Computed values

* boron nitride (No. 216), O_N, +1 charge state, 1 × 10²⁰ defects per cm³, excluding phonon scattering by free carriers: PBEsol (partly with r2SCAN force constants) + T-matrix and Boltzmann transport (remark: the same calculation in r2SCAN missed its lab check on dopants that give free carriers; the defect's scattering is probably a little low) lattice thermal conductivity at 300 K (free paths limited by boundaries to 20 nm) 64.3 W/(m K), lattice thermal conductivity at 300 K (free paths limited by boundaries to 100 nm) 188 W/(m K), lattice thermal conductivity at 300 K (free paths limited by boundaries to 1000 nm) 444 W/(m K)
* PSG with a 1:8 P:Si atomic ratio (modeled as Si₃₂P₄O₇₄), reaction Si-O + H2 → Si-H + H-O of one molecule with one Si-O bond, min. found across such bonds: rev-vdW-DF2 on r2SCAN+rVV10 geometries (remark: barely checked against measurements; the glass is a bond-switching model; probably about 0.2 eV too low, to judge by coupled cluster on molecules) transition-state energy (relative to the free gas and the empty glass) 1.98 eV